Simulation summary

We ran BLYP on a neutral Ti vacancy in Ba3Ti2MnO9 (P-3m1) (30-atom cell) and found that its net spin moment of the cell is 6.014 μB and its largest spin moment on one atom is 2.493 μB.
When the neutral V_H defect in KHClI (Pm) (32-atom supercell) is calculated with r²SCAN, the net spin moment of the cell is 1 μB and the largest spin moment on one atom is 0.420 μB.
When Ti substituting for Bi in Bi4Si3O12 (I-43d) (1 in 8) is calculated with GGA-PBEsol, the net spin moment of the cell is 1 μB and the largest spin moment on one atom is 0.717 μB.
When the neutral V_Mo defect in MoW3S4Se2Te2 (P3m1) (48-atom supercell) is calculated with r2SCAN+D3(BJ) (remark: doubtful: the moment doesn't fit the electron count, so bands are partly filled on this k-mesh), the net spin moment of the cell is 2.895 μB and the largest spin moment on one atom is 0.258 μB.
We ran r2SCAN+D3(BJ) on the neutral V_Hf defect (site 2 of 2) in ordered Hf0.8Zr0.2Se2 (C2/m) (45-atom supercell) (remark: doubtful: the moment doesn't fit the electron count, so bands are partly filled on this k-mesh) and found that its net spin moment of the cell is 1.025 μB and its largest spin moment on one atom is 0.174 μB.
We ran r²SCAN on the neutral H_i defect in VHf3O8 (C2/m) (36-atom supercell) and found that its net spin moment of the cell is 4 μB and its largest spin moment on one atom is 1.547 μB.
When the neutral Ga_As defect (site 1 of 4) in Al7GaP4As4 (P1) (32-atom supercell) is calculated with r2SCAN+D4 (remark: doubtful: the moment doesn't fit the electron count, so bands are partly filled on this k-mesh), the net spin moment of the cell is 0.944 μB and the largest spin moment on one atom is 0.139 μB.
We ran r2SCAN+D3(BJ) on the neutral Se_Ag defect (next to 3 Ag, 3 Se and 1 Te) in Ag2SrSeTe (P3m1) (30-atom supercell) (remark: doubtful) and found that its net spin moment of the cell is 0.154 μB and its largest spin moment on one atom is 0.028 μB.
We ran HISS on the Tl_Pb defect (site 2 of 2) in Pb2Cd2RbCs3 (Pm) (1-in-8 replacement) and found that its net spin moment of the cell is 1 μB and its largest spin moment on one atom is 0.141 μB.
We ran r2SCAN+D3(BJ)-ATM on As substituting for S (next to 1 Ag, 1 Ge and 2 Rh) in AgRhGeS4 (Imma) (1 in 16) (remark: doubtful: the moment doesn't fit the electron count, so bands are partly filled on this k-mesh) and found that its net spin moment of the cell is 0.503 μB and its largest spin moment on one atom is 0.089 μB.
When a neutral Co-on-Cu antisite in ScCoCuSn (F-43m) (32-atom cell) is calculated with LDA, the net spin moment of the cell is 0.003 μB and the largest spin moment on one atom is 0.001 μB.
We ran r²SCAN on the Mn_Fe defect in FeCuI4 (C2) (1-in-6 replacement) and found that its net spin moment of the cell is 1 μB and its largest spin moment on one atom is 4.374 μB.